Computed values

AmZnFrTe3 in Cmcm was studied in r2SCAN+rVV10, where its magnitude of the Am spin magnetic moment with spin-orbit coupling equals 6.00 μ_B.
Within r2SCAN+U+rVV10, MnPb2NaCl8 in P2/m is found to have a magnitude of the Mn spin magnetic moment with spin-orbit coupling of 4.19 μ_B and a total spin moment M_spin with spin–orbit coupling (SOC) of 4.00 μB per formula unit.
Sn2CoLa in Pnma was studied in r2SCAN, where its magnitude of the Co spin magnetic moment with spin-orbit coupling equals 1.45 μ_B.
PtMn3 in P-4m2 was studied in r2SCAN, where its magnitude of the Mn spin magnetic moment with spin-orbit coupling equals 3.84 μ_B.
Ba2GdNpO6 in Fm-3m was studied in r2SCAN+U, where its magnitude of the Gd spin magnetic moment with spin-orbit coupling equals 6.79 μ_B, its magnitude of the Np spin magnetic moment with spin-orbit coupling equals 1.70 μ_B and its total spin moment M_spin with spin–orbit coupling (SOC) equals 8.86 μB per formula unit.
Within r2SCAN, HgCsF6 in C2/m is found to have a magnitude of the Hg spin magnetic moment with spin-orbit coupling of 0.24 μ_B.
PuK2Br2Cl4 in C2/m was studied in r2SCAN+rVV10, where its magnitude of the Pu spin magnetic moment with spin-orbit coupling equals 3.68 μ_B and its total spin moment M_spin with spin–orbit coupling (SOC) equals 3.86 μB per formula unit.
Within r2SCAN, Sn2Pt9V in P4/mmm is found to have a magnitude of the V spin magnetic moment with spin-orbit coupling of 1.46 μ_B and a total spin moment M_spin with spin–orbit coupling (SOC) of 1.25 μB per formula unit.
Within r2SCAN+U, Zr3NpBa4O12 in Im-3m is found to have a magnitude of the Np spin magnetic moment with spin-orbit coupling of 2.42 μ_B.
PaSc3Tl3Se8 in R-3m was studied in r2SCAN+rVV10, where its magnitude of the Pa spin magnetic moment with spin-orbit coupling equals 0.82 μ_B.
Ir3VLa2Ge4 in P-4m2 was studied in r2SCAN, where its magnitude of the V spin magnetic moment with spin-orbit coupling equals 2.11 μ_B.
Within r2SCAN, Cr3Pt12In in P4/mmm is found to have a magnitude of the Cr spin magnetic moment with spin-orbit coupling of 3.12 μ_B.